At the rev-vdW-DF2 level, PSCl [P3m1] shows a ρ of 2.680 g cm⁻³, a mean nearest-neighbor separation of 2.454 angstrom, a length of lattice vector a of 3.469 angstrom, a cell length c of 5.857 angstrom and an average distance from the P site to its 6 nearest neighbors of 2.492 angstrom.
Experimentally, AgTaO3 (perovskite type) has a density of 9.244 g/cm³ (X-ray cell volume). According to r2SCAN, AgTaO3 [R-3] has a ρ of 8.227 g cm⁻³, a mean nearest-neighbor separation of 2.022 angstrom, a length of lattice vector a of 5.355 angstrom, a cell length c of 16.43 angstrom and an average distance from the Ag site to its 6 nearest neighbors of 2.515 angstrom.
At the PBEsol level, BeZnSi2SbP3 [P1] shows a ρ of 3.713 g cm⁻³, a mean nearest-neighbor separation of 2.249 angstrom, a length of lattice vector a of 5.373 angstrom, a b of 5.399 angstrom, a cell length c of 6.503 angstrom and an average distance from P to its 4 nearest neighbors of 2.273 angstrom.
At the r2SCAN level, MnIrCu2 intermetallic [I4/mmm] shows a ρ of 12.09 g cm⁻³, a mean nearest-neighbor separation of 2.602 angstrom, a length of lattice vector a of 3.679 angstrom, a cell length c of 7.598 angstrom and an average distance from the Ir site to its 12 nearest neighbors of 2.630 angstrom.
According to PBEsol, SrPb3Ga4O10 (strontium lead gallium oxide) [P1] has a ρ of 7.860 g cm⁻³, a mean nearest-neighbor separation of 2.030 angstrom, a length of lattice vector a of 5.616 angstrom, a b of 5.773 angstrom, a cell length c of 8.488 angstrom and an average distance from the Sr site to its 7 nearest neighbors of 2.556 angstrom.
According to r2SCAN, Mg4ZnCd3Ga4 intermetallic [P-43m] has a ρ of 5.060 g cm⁻³, a mean nearest-neighbor separation of 2.668 angstrom, a length of lattice vector a of 6.346 angstrom and an average distance from the Ga site to its 10 nearest neighbors of 3.004 angstrom.
At the r2SCAN level, Si3Sn [Pm-3m] shows a ρ of 4.652 g cm⁻³, a mean nearest-neighbor separation of 2.948 angstrom, a length of lattice vector a of 4.169 angstrom and an average distance from the Si site to its 12 nearest neighbors of 2.948 angstrom.
At the r2SCAN level, Hg4STe2Se [Cm] shows a ρ of 7.703 g cm⁻³, a mean nearest-neighbor separation of 2.680 angstrom, a length of lattice vector a of 16.52 angstrom, a b of 4.473 angstrom, a cell length c of 7.702 angstrom and a β angle of the conventional unit cell of 117.7 degrees.
As measured, unstrained Li2O (fluorite, Fm-3m) has a density of 2.01 g/cm³ (X-ray). At the PBEsol level, Li2O [Fm-3m] (+2.4% uniaxial strain along [110]) shows a ρ of 2.042 g cm⁻³, a mean nearest-neighbor separation of 1.971 angstrom, a d_min(O–first shell) of 1.971 angstrom, a first-shell O bond distance (max.) of 2.012 angstrom and a mean transverse strain ε_trans of -0.435 %.
According to r2SCAN, Ga2TaAsO8 [Cmmm] has a ρ of 7.111 g cm⁻³, a mean nearest-neighbor separation of 1.888 angstrom, a length of lattice vector a of 6.301 angstrom, a b of 6.522 angstrom, a cell length c of 5.947 angstrom and an average distance from the As site to its 6 nearest neighbors of 1.851 angstrom.
According to r2SCAN, Rb2AgCuTe2 (rubidium silver copper telluride) [P-6m2] has a ρ of 5.012 g cm⁻³, a mean nearest-neighbor separation of 3.045 angstrom, a length of lattice vector a of 4.661 angstrom, a cell length c of 10.52 angstrom and an average distance from the Rb site to its 12 nearest neighbors of 3.763 angstrom.
At the r2SCAN level, Ca2AgAu5Ga4 intermetallic [Immm] shows a ρ of 10.34 g cm⁻³, a mean nearest-neighbor separation of 2.761 angstrom, a length of lattice vector a of 5.331 angstrom, a b of 8.918 angstrom, a cell length c of 9.810 angstrom and an average distance from Ag to its 8 nearest neighbors of 2.809 angstrom.
According to r2SCAN, La3FeGe [P4mm] has a ρ of 6.614 g cm⁻³, a length of lattice vector a of 5.174 angstrom, a cell length c of 5.112 angstrom and an average distance from the Ge site to its 12 nearest neighbors of 3.645 angstrom.
At the r2SCAN level, TiTaCr4 intermetallic [F-43m] ((110) biaxial strain, ε = -2%) shows a ρ of 9.192 g cm⁻³, a mean nearest-neighbor separation of 2.519 angstrom, a d_min(Ti–first shell) of 2.781 angstrom, a first-shell Ti bond distance (max.) of 2.987 angstrom and a relative change in the (110) interplanar spacing of 1.992 %.
According to r2SCAN, Ag2MnPbSe4 (silver manganese lead selenide) [I-42m] has a ρ of 5.954 g cm⁻³, a mean nearest-neighbor separation of 2.550 angstrom, a length of lattice vector a of 6.005 angstrom, a cell length c of 12.28 angstrom and an average distance from the Se site to its 4 nearest neighbors of 2.624 angstrom.
At the r2SCAN level, Zn2SnTe3Se [Cm] shows a ρ of 5.509 g cm⁻³, a mean nearest-neighbor separation of 2.578 angstrom, a length of lattice vector a of 8.574 angstrom, a b of 8.441 angstrom, a cell length c of 5.926 angstrom and a β angle of the conventional unit cell of 91.37 degrees.
According to r2SCAN, LiIn2SbS2 [I-4m2] has a ρ of 4.417 g cm⁻³, a mean nearest-neighbor separation of 2.539 angstrom, a length of lattice vector a of 4.311 angstrom, a cell length c of 17.09 angstrom and an average distance from the Sb site to its 4 nearest neighbors of 2.767 angstrom.
According to HSE06, AgCr2BiCl8 [I422] (remark: not the ground state) has a ρ of 4.062 g cm⁻³, a mean nearest-neighbor separation of 2.468 angstrom, a length of lattice vector a of 6.736 angstrom, a cell length c of 12.69 angstrom and a mean first-shell distance at the Cl site of 2.381 angstrom.
According to r2SCAN, TiNbCuAl3 intermetallic [R3m] has a ρ of 5.248 g cm⁻³, a mean nearest-neighbor separation of 2.621 angstrom, an average distance from Nb to its 16 nearest neighbors of 2.986 angstrom and an average distance from Ti to its 16 nearest neighbors of 2.987 angstrom.
According to r2SCAN, Sr2Zn3Ge (strontium zinc germanide) [Pmm2] has a ρ of 4.915 g cm⁻³, a mean nearest-neighbor separation of 2.794 angstrom, a length of lattice vector a of 4.306 angstrom, a b of 4.522 angstrom, a cell length c of 7.704 angstrom and an average distance from the Zn site to its 3 nearest neighbors of 2.536 angstrom.
At the r2SCAN level, scandium niobate [I41/a] shows a ρ of 5.113 g cm⁻³, a mean nearest-neighbor separation of 1.930 angstrom, a length of lattice vector a of 4.996 angstrom, a cell length c of 10.50 angstrom and an average distance from Sc to its 8 nearest neighbors of 2.227 angstrom.
At the r2SCAN level, BaAu3Ga [I4mm] shows a ρ of 11.24 g cm⁻³, a mean nearest-neighbor separation of 2.732 angstrom, a length of lattice vector a of 4.843 angstrom, a cell length c of 10.05 angstrom and an average distance from the Ga site to its 5 nearest neighbors of 2.582 angstrom.
At the r2SCAN level, Mg4PdIn intermetallic [I422] shows a ρ of 4.217 g cm⁻³, a mean nearest-neighbor separation of 2.828 angstrom, a length of lattice vector a of 6.811 angstrom, a cell length c of 5.407 angstrom and an average distance from the In site to its 10 nearest neighbors of 2.853 angstrom.
According to r2SCAN, Th4N4I3Br [I4mm] has a ρ of 7.469 g cm⁻³, a mean nearest-neighbor separation of 2.728 angstrom, a length of lattice vector a of 5.798 angstrom, a cell length c of 19.11 angstrom and an average distance from the I site to its 18 nearest neighbors of 4.045 angstrom.